DFT results

r²SCAN+rVV10 gives FeCrB2O6 in R32 a volume of 9 Å³/atom.